DFT results

formula; space group; case; method; remark; result
Ta3Cu2; No. 139; on the lattice of V3Cu2; mBEEF; -; density of electronic states g(E) within roughly 0.2 eV on either side of the Fermi level 0.504 states/eV per atom
Ti3NiN; No. 63; -; r2SCAN; -; atomic volume 13 A^3/atom
NaTe; P63/mmc; -; vdW-DF3-opt1; -; atomic volume 31 A^3/atom
Al2C; No. 194; -; HISS; -; calculated lowest direct band-gap energy E_dir 1.377 eV
LaCuAl; No. 44; -; PBEsol; -; "density of electronic states g(E) within roughly 0.4 eV on either side of the Fermi level 0.692 states/eV per atom; shear modulus (VRH average) 24.37 GPa; aggregate Young's modulus Y (VRH) 64.10 GPa; ω_max(Γ) of the simulation cell 282.8 cm^-1; Drude ħω_p (rms average over x, y and z) 3.076 eV; bulk resistivity × MFP, directional mean 19.68 10⁻¹⁶ Ω m²"
Ti6CuPd; Pm-3; -; HSE06; -; atomic volume 16 A^3/atom
TaNbSi; No. 69; -; r2SCAN; -; "density of electronic states g(E) within roughly 0.2 eV on either side of the Fermi level 0.560 states/eV per atom; Drude ħω_p (rms average over x, y and z) 3.214 eV; bulk resistivity × MFP, directional mean 19.87 10⁻¹⁶ Ω m²"
Hg2SSe; P63mc; -; Stillinger-Weber (force field); without LO-TO splitting; highest phonon wavenumber at q = 0 (without LO–TO splitting) 339 cm^-1
K2Ta2SeS3; No. 156; -; PET-OMat-S (machine-learned potential); -; atomic volume 21 A^3/atom
LiHfPdIn; No. 216; -; PBEsol on HSE06 bands with spin–orbit coupling; -; "spherically averaged electron mobility μ_n (300 K) 89.73 cm²/Vs; p-type carrier mobility at 300 K (orientational average) 196.0 cm²/Vs"
CuNi2Al3; No. 123; -; PBEsol; -; "C33 202.7 GPa; C44 119.5 GPa; Poisson's ratio (Voigt–Reuss–Hill average) 0.305"
vacancy-ordered double perovskite Cs2RuBr6; -; -; r2SCAN; doubtful: the run may have ended in a false, metastable or unconverged electronic or spin state; lowest optical-branch frequency at the BZ center (negative for an imaginary mode) -155.1 cm^-1
MgHfZnGa; No. 47; on the lattice of MgTiZnGa; r2SCAN; -; lowest optical-branch frequency at the BZ center (negative for an imaginary mode) 134.1 cm^-1
Mg6ZnAl; No. 200; -; MS-PBEl; -; heat of formation 0.0 eV/atom
Mg4TaNbN6; No. 8; -; PET-MAD-S 1.6 (machine-learned potential); -; atomic volume 13 A^3/atom
Si3Ge; Fm-3m; -; LDA; -; atomic volume 15 A^3/atom
LiCaAs; No. 129; -; PBEsol; -; heat of formation -0.7 eV/atom
In3Al3Sb2As4; P3m1; at 3 GPa; PBEsol; -; lowest optical-branch frequency at the BZ center (negative for an imaginary mode) 27.23 cm^-1
Ru4ZrGe3; No. 229; -; HSEsol; -; "density of electronic states g(E) within roughly 0.4 eV on either side of the Fermi level 0.155 states/eV per atom; shear modulus (VRH average) 109.3 GPa; aggregate Young's modulus Y (VRH) 287.3 GPa; ω_max(Γ) of the simulation cell 302.5 cm^-1; energy of mixing ΔE_mix (reference states: RuGe and RuZr, both in space group Pm-3m) -60.63 meV atom⁻¹; Poisson's ratio (Voigt–Reuss–Hill average) 0.315"
SrSnSe2; No. 8; -; vdW-DF-C09; doubtful; calculated energy band gap 0.2 eV
Cd2Cl3Br; No. 25; -; GLLB-SC; -; CBM effective mass 0.40 mₑ
OsOCl2; No. 71; -; HISS+SOC; -; "density of electronic states g(E) within roughly 0.2 eV on either side of the Fermi level 0.177 states/eV per atom; average Fermi velocity 10.05 10⁵ m/s"
Ti3Co2Cu; No. 123; +3% biaxial strain in the (001) plane; EAM (force field); -; lowest optical-branch frequency at the BZ center (negative for an imaginary mode) 127.7 cm^-1
PdInAgCu; No. 99; -; r2SCAN; -; heat of formation -0.1 eV/atom
MnFe2Pt3; No. 123; -; HSE06; not the ground state; heat of formation -0.5 eV/atom
Pb2HfZrO6; No. 1; -; evGW0@r2SCAN; doubtful: the cells may differ in a second way, such as a distortion that only some of them made, so their differences needn't come from the stated change; calculated energy band gap 3.4 eV
MgZnSSe; No. 115; -; PET-OMat-S (machine-learned potential); -; heat of formation -1.0 eV/atom
Ba2Al3Si; No. 187; -; PET-OMAD-S (machine-learned potential); -; "C44 27.82 GPa; Poisson's ratio (Voigt–Reuss–Hill average) 0.226; longitudinal sound speed in the polycrystalline material 4.524 km s⁻¹; transverse wave speed c_T in a polycrystalline solid 2.691 km s⁻¹; θ_D^el 290.3 K"
Hf3GeC; No. 63; -; r2SCAN+rVV10; -; atomic volume 17 A^3/atom
LaNiSn; No. 129; -; PBEsol; -; incompressibility 71 GPa
GeSn8C; No. 160; -; r2SCAN; -; "density 5.693 g/cc; average distance from each atom to its closest neighbor 2.602 Å; length of lattice vector a 4.380 Å; unit-cell edge length c 54.48 Å; avg. 1NN shell distance (Sn site) 2.730 Å"
V5TaIr2; P-4m2; -; PBEsol; -; "lowest optical-branch frequency at the BZ center (negative for an imaginary mode) 125.2 cm^-1; ab-plane electron-phonon resistivity at 300 K 26.86 micro-ohm cm; c-axis electron-phonon resistivity at 300 K 27.76 micro-ohm cm; λ_e-ph 0.347; 300 K electron mean free path 5.273 nm"